Simulation summary

Q: What does r2SCAN give for Al2InGaN4 (space group Pm, #6) (remark: doubtful: it includes the strain energy of another functional's geometry)?
A: The enthalpy of mixing ΔH_mix from the Pm end members In3GaN4 and Al3GaN4 is 37.13 meV/atom.

Q: What does revPBE+D3(BJ) give for Al3In3Ga2N8 (space group Cm, #8) (remark: doubtful: it includes the strain energy of another functional's geometry)?
A: The enthalpy of mixing ΔH_mix from the Pm end members In3GaN4 and Al3GaN4 is 53.41 meV/atom.